First-principles data

unsupported (111) nanosheet comprising 4 cationic layers of orthorhombic Pbcn-ZrO2, Miller indices referred to a 5.0 × 5.6 × 5.2 Å cell, clean surface / r2SCAN+rVV10 (remark: not checked against measurements; the Pbcn crystal isn't quite a minimum; it may have no barrier to the lower form; only metastable) / average bond length d_avg of surface O coordinated to 2 metal atoms 2.00 Å / mean net Bader charge of surface O coordinated to 2 metal atoms -1.27 e / average bond length d_avg of surface O coordinated to 3 metal atoms 2.14 Å / mean net Bader charge of surface O coordinated to 3 metal atoms -1.36 e
free-standing (011) slab of monoclinic (P21/c) HfO2 with 6 cation layers, without adsorbed species / r2SCAN+rVV10 (remark: not checked against measurements) / average bond length d_avg of surface O coordinated to 2 metal atoms 1.97 Å / mean net Bader charge of surface O coordinated to 2 metal atoms -1.22 e / average bond length d_avg of surface O coordinated to 3 metal atoms 2.11 Å / mean net Bader charge of surface O coordinated to 3 metal atoms -1.32 e